Simulation summary

* Ti2NbCN2 in No. 107, (110)-oriented surface, 4.3 Å thin film: DFT-r2SCAN mean nearest-neighbor separation 2.067 Å, slab thickness between the outermost nuclei 2.324 Å, separation of the closest pair of atoms 1.990 Å
* Pt5Se6Te4 in No. 156, point defect S_Se (site 4 of 6), 1/18 substitution: rev-vdW-DF2 density of electronic states g(E) within roughly 0.4 eV on either side of the Fermi level 0.319 states/eV per atom
* Au3Zn5Cu3 in Cm: optPBE-vdW (remark: doubtful: it includes the strain energy of another functional's geometry) E_form -0.1 eV/atom
* Ag2HfCl6 in No. 162, two-dimensional structure, thickness of 3 layers: HSE06+D3 mean nearest-neighbor separation 2.521 Å, thickness between the outermost atoms 14.94 Å, average interlayer distance d 6.021 Å